Calculated properties

At the GGA-PBE level, ZrC (zirconium carbide) (space group No. 194) (started as P63/mmc) shows a density of states within about 0.2 eV of the Fermi energy of 0.169 states/eV per atom, a mean Fermi speed of 6.044 10⁵ m/s and an E − E$_{rocksalt}$ of 169.5 meV/atom.
At the rigid-ion Morse (force field) level, ordered Mg$_{0.5}$Zn$_{0.5}$O (space group No. 160) (+2% biaxial strain in the (10-10) plane, other dimensions held) shows a total energy per atom referenced to zero strain of 8.587 meV/atom and an average in-plane stress (tensile positive) of 5.534 GPa.
According to GGA-PBE, WVO$_4$ (space group No. 65) has a density of states within about 0.2 eV of the Fermi energy of 0.442 states/eV per atom and a spin polarization ratio near the Fermi energy of 59.05 %.
At the GGA-PBEsol level, ordered Ge$_{0.5}$Si$_{0.5}$O$_2$ (space group No. 65) (+3% biaxial strain in the (001) plane) shows a distance from oxygen to the furthest atom in its first coordination sphere of 2.004 angstrom and a lattice strain Δd/d$_0$ of the (001) planes of -1.540 %.